First-principles data

DFT-r2SCAN run on TiCuGeAs (space group P4/nmm) finished: work of adhesion Wad on Zn(0001) (r2SCAN) = 0.99 J m-2, r²SCAN-calculated excess energy per unit area of the interface with Zn(0001) = 0.50 J m-2, r2SCAN wetting ratio with Zn(0001) = 1.274